DFT results

crystal & space group & case & theory & remark & result \\
\hline
amorphous InGaZnO4 with 6.9 OH per nm² & - & band of the O-H stretch of OH bonded to Ga (one mode per cell) at the reacting site before the step O-H* + O-SiH2(NEt2)* → (O)2SiH2* + HNEt2 (earlier: SiH2(NEt2)2 binds at O-H and loses NEt2 as HNEt2), 1.2 nm² cell & PBEsol & such values missed their lab check in r2SCAN+rVV10; one small patch, and a learned potential made the glass & vibrational frequency in the harmonic approximation 3701 cm-1 \\
otherwise hydrogen-saturated 2×1 germanium (001) surface & - & band of the symmetric Ge-H stretch of GeH3 bonded to Ge (2 modes per cell) at the reacting site after the step Ge2H6(g) → GeH3* + GeH3* (at the two atoms of one dimer (bare Ge and bare Ge)), 2.6 nm² cell & PBEsol & the product may have lower forms & intensity-weighted band centre (harmonic) 2055 cm-1 \\
amorphous SiO$_2$ with 4.1 OH/nm² & - & band of the O-H stretch of hydrogen-bonded OH bonded to Si (the higher in wavenumber of 2 such; one mode per cell) at the reacting site after the step (O)2Hf(NEtMe)2* + H2O → (O)2Hf(NEtMe)(OH)* + HNEtMe (earlier: Hf(NEtMe)4 binds at O-H and loses NEtMe as HNEtMe, then the grafted group loses NEtMe as HNEtMe to another O-H), 1.5 nm² cell & PBEsol & such values missed their lab check in r2SCAN+rVV10; one small patch, and a learned potential made the glass; the product may have lower forms & vibrational frequency in the harmonic approximation 3275 cm-1 \\
β-Si$_3$N$_4$(10$\bar{1}$0) functionalized with NH$_2$ at 4.5/nm² and NH at 4.5/nm² & - & band of the rock of CH3 bonded to N (mixed with the antisymmetric N-C stretch of CH3 bonded to N; the 3rd highest in wavenumber of 3 such; 6 modes per cell) at the reacting site after the step N-H* + Hf(NMe2)4 → N-Hf(NMe2)3* + HNMe2, 1.3 nm² cell & r²SCAN+rVV10 & such values missed their lab check in r2SCAN+rVV10; the product may have lower forms & intensity-weighted band centre (harmonic) 1078 cm-1; vibrational wavenumber in the harmonic approximation with hydrogen exchanged for deuterium 830 cm-1 \\
hydroxylated α-Al$_2$O$_3$(0001) slab bearing 15.3 bridging OH per square nanometer of surface & - & band of the symmetric Hf-O stretch of O bonded to two Al and Hf (mixed with the skeletal bend at Al bonded to six O; symmetric Al-O stretch of O bonded to two Al and Hf; one mode per cell) at the reacting site after the step O-H* + (O)2HfCl2* → (O)3HfCl* + HCl (earlier: HfCl4 binds at O-H and loses Cl as HCl, then the grafted group loses Cl as HCl to another O-H), 1.4 nm² cell & rev-vdW-DF2 & such values missed their lab check in r2SCAN+rVV10; the product may have lower forms & vibrational frequency in the harmonic approximation 869 cm-1 \\
Si(100)-(2×1), with one NH2 and one H on each dimer, and every NH2 on the same side of the row & - & band of the umbrella of CH3 bonded to C (mixed with the wag of CH2 bonded to C and N; 3 modes per cell) at the reacting site after the step N-H* + Hf(NEtMe)4 → N-Hf(NEtMe)3* + HNEtMe, 1.2 nm² cell & PBEsol & the product may have lower forms & intensity-weighted band centre (harmonic) 1321 cm-1 \\
hydroxyl-terminated monoclinic HfO$_2$($\bar{1}$11) with 2.3 terminal and 2.3 bridged OH per nm² & - & band of the Hf-O stretch of OH bonded to Hf (mixed with the motion of the slab's own bonds; torsion of OH bonded to Hf; one mode per cell) at the reacting site before the step O-H* + ZrCl4 → O-ZrCl3* + HCl, 1.3 nm² cell & r²SCAN+rVV10 & such values missed their lab check in r2SCAN+rVV10; less sure, as it couples to atoms that were held & vibrational frequency in the harmonic approximation 539 cm-1 \\
O/Ru(0001) at θ = 1/4 ML, hcp hollow sites, (2×2) & - & band of the C-C stretch of CH bonded to two C and Pt (mixed with the bend of CH bonded to two C and Pt; C-C stretch of CH3 bonded to C; the 3rd highest in wavenumber of 3 such; one mode per cell) at the reacting site after the step Pt(MeCp)Me3 → Pt(MeCp)Me2* + Me*, 1.0 nm² cell & r²SCAN+rVV10 & such values missed their lab check in r2SCAN+rVV10; the product may have lower forms & vibrational frequency in the harmonic approximation 1256 cm-1 \\
aluminum nitride (AlN) & - & interstitial N adjacent to H at an interstitial site (N$_{\mathrm{i}}$–H$_{\mathrm{i}}$), charge +1, C1 symmetry, local vibrational mode: the 2nd highest of 4, a bend or wag of H across its bond to N & r2SCAN & - & vibrational frequency in the harmonic approximation 1554 cm-1; harmonic vibrational frequency of the deuterated defect (H → D) 1160 cm-1; ν̃_harm (¹⁴N → ¹⁵N at the defect's N) 1551 cm-1; vibrational frequency in the harmonic approximation with an N at 1.35 Å from the defect's N labeled as ¹⁵N rather than ¹⁴N 1550 cm-1 \\
4H-silicon carbide & - & substitutional vanadium impurity at the Si site adjacent to a substitutional Mg impurity at the Si site, 4H polytype, charge -2, C1 symmetry, local vibrational mode: the 2nd highest of 4, mostly of atoms other than the defect's Mg, in a phonon gap & r2SCAN & its lab check passed, but had no case like this & vibrational frequency in the harmonic approximation 704 cm-1; vibrational frequency in the harmonic approximation with magnesium-26 rather than magnesium-24 in the defect center 702 cm-1 \\
gallium nitride (GaN) & - & substitutional Si impurity at the Ga site adjacent to a substitutional Li impurity at the Ga site (Si$_{\mathrm{Ga}}$–Li$_{\mathrm{Ga}}$), charge 0, Cs symmetry, local vibrational mode: the 3rd highest of 11 & r2SCAN & may lie within the host's longitudinal optical band & vibrational frequency in the harmonic approximation 764 cm-1; harmonic frequency with the defect's ²⁸Si replaced by ³⁰Si 759 cm-1 \\
bare W(110) & - & band of the W-C stretch of CH bonded to two C and W (mixed with the skeletal bend at CH bonded to two C and three W; bend of CH bonded to two C and W; the higher in wavenumber of 2 such; one mode per cell) at the reacting site after the step RuCp2 → Ru(C5H5)* + C5H5*, 1.1 nm² cell & rev-vdW-DF2 & such values missed their lab check in r2SCAN+rVV10; the product may have lower forms & vibrational frequency in the harmonic approximation 614 cm-1 \\
C-type yttria & - & substitutional Si impurity at the Y site adjacent to a substitutional Ca impurity at the Y site (Si$_{\mathrm{Y}}$–Ca$_{\mathrm{Y}}$), charge +1, C1 symmetry, local vibrational mode: the 2nd highest of 4, mainly a stretch of O-Si & HSE06 at r²SCAN's lattice & its lab check passed, but had no case like this & vibrational frequency in the harmonic approximation 789 cm-1 \\
pristine Mo(110) & - & band of the umbrella of CH3 bonded to In and Mo (one mode per cell) at the reacting site after the step InMe3 → InMe2* + Me*, 1.1 nm² cell & PBEsol & such values missed their lab check in r2SCAN+rVV10; the product may have lower forms & vibrational frequency in the harmonic approximation 1154 cm-1 \\
indium phosphide (InP) & - & P-on-In antisite defect adjacent to a substitutional Mg impurity at the In site (P$_{\mathrm{In}}$–Mg$_{\mathrm{In}}$), charge +1, Cs symmetry, local vibrational mode: the 3rd highest of 12 found about its light atoms & r2SCAN & further local modes may be missing & vibrational frequency in the harmonic approximation 377 cm-1; harmonic frequency calculated in the 64-atom host supercell with one k-point 377 cm-1; vibrational frequency in the harmonic approximation with magnesium-26 rather than magnesium-24 in the defect center 371 cm-1 \\
2H-WS2 & P63/mmc & C on S's site, 2H polytype, at the measured lattice, charge -2, C3v symmetry, local vibrational mode: the 3rd highest of 3, mostly of atoms other than the defect's C, in a phonon gap & r2SCAN & its lab check passed, but had no case like this & vibrational frequency in the harmonic approximation 195 cm-1 \\
pristine Ir(111) & - & band of the rock of CH3 bonded to Si (mixed with the antisymmetric Si-C stretch of CH3 bonded to Si; the 2nd highest in wavenumber of 3 such; 2 modes per cell) at the reacting site after the step SiMe3* → SiMe2* + Me* (earlier: SiMe3(NMe2) dissociates at its bond to NMe2), 1.0 nm² cell & rev-vdW-DF2 & such values missed their lab check in r2SCAN+rVV10; the product may have lower forms & intensity-weighted band centre (harmonic) 724 cm-1 \\
zinc-blende SiGe & F-43m & Ga on Si's site next to interstitial O, an ordered alloy, charge -1, Cs symmetry, local vibrational mode: the 2nd highest of 3 & r2SCAN & - & vibrational frequency in the harmonic approximation 509 cm-1; harmonic frequency calculated in the 64-atom host supercell with one k-point 503 cm-1; harmonic LVM frequency with the defect's ¹⁶O replaced by ¹⁸O 498 cm-1; harmonic frequency with one ²⁸Si atom 1.61 Å from the defect's O replaced by ³⁰Si 503 cm-1 \\
pristine Rh(111) & - & band of the Rh-F stretch of F bonded to Mo and Rh (mixed with the skeletal bend at Mo bonded to five F and three Rh; 2 modes per cell) at the reacting site after the step MoF6 → MoF5* + F*, 1.0 nm² cell & r²SCAN+rVV10 & such values missed their lab check in r2SCAN+rVV10; the product may have lower forms & intensity-weighted band centre (harmonic) 317 cm-1 \\
CuAu-type InGaAs$_2$ & - & Ga vacancy adjacent to a substitutional S impurity at the As site (V$_{\mathrm{Ga}}$–S$_{\mathrm{As}}$), In and Ga in alternate (001) planes (the real alloy is mostly random), charge -2, Cs symmetry, local vibrational mode: the highest of 2, mainly a stretch of Ga-S & RPBE at r²SCAN's lattice & - & harmonic frequency calculated in the 64-atom host supercell with one k-point 284 cm-1 \\
zinc oxide (ZnO) & - & Li at an interstitial site adjacent to a substitutional Mg impurity at the Zn site (Li$_{\mathrm{i}}$–Mg$_{\mathrm{Zn}}$), charge +1, Cs symmetry, local vibrational mode: the 3rd highest of 5, in a phonon gap & RPBE at r²SCAN's lattice & its lab check passed, but had no case like this & vibrational frequency in the harmonic approximation 310 cm-1 \\
bixbyite indium(III) oxide & Ia$\bar{3}$ & substitutional Si impurity at the In site adjacent to a substitutional Ga impurity at the In site (Si$_{\mathrm{In}}$–Ga$_{\mathrm{In}}$), charge +1, C1 symmetry, local vibrational mode: the highest of 4 found about its light atoms, mainly a stretch of O-Si & PBEsol at r²SCAN's lattice & its lab check passed, but had no case like this & vibrational frequency in the harmonic approximation 775 cm-1 \\
gallium phosphide (GaP) & - & P-on-Ga antisite defect (P$_{\mathrm{Ga}}$), charge +1, Td symmetry, local vibrational mode: the 2nd highest of 2, 3-fold degenerate, in a phonon gap & RPBE at r²SCAN's lattice & its lab check passed, but had no case like this; the cell may be too small & harmonic frequency calculated in the 64-atom host supercell with one k-point 281 cm-1 \\
rutile GeO2 & P42/mnm & Al on Ge's site next to interstitial H, charge 0, C1 symmetry, local vibrational mode: the 2nd highest of 4, a bend or wag of H across its bond to O & RPBE at r²SCAN's lattice & - & vibrational frequency in the harmonic approximation 1245 cm-1 \\
β-gallium(III) oxide & - & substitutional S impurity at the O site adjacent to a substitutional Be impurity at the Ga site (S$_{\mathrm{O}}$–Be$_{\mathrm{Ga}}$), charge +1, at a 4-fold site of Ga and a 3-fold site of O, C1 symmetry, local vibrational mode: the only one & PBEsol at r²SCAN's lattice & its lab check passed, but had no case like this; may lie within the host's longitudinal optical band & vibrational frequency in the harmonic approximation 841 cm-1 \\
hexagonal lanthana & - & H at an interstitial site adjacent to a substitutional Hf impurity at the La site (H$_{\mathrm{i}}$–Hf$_{\mathrm{La}}$), charge 0, at a 4-fold site of O, Cs symmetry, local vibrational mode: the 2nd highest of 5 & HSE06 at r²SCAN's lattice & - & harmonic frequency calculated in the 70-atom host supercell with one k-point 947 cm-1 \\
zinc-blende ZnS & F-43m & vacancy of S next to interstitial H, charge +1, C2v symmetry, local vibrational mode: the highest of 3, an asymmetric Zn-H-Zn stretch & HSE06 at r²SCAN's lattice & rough, as the stretch pulls hard on its neighbours & harmonic frequency calculated in the 64-atom host supercell with one k-point 1165 cm-1 \\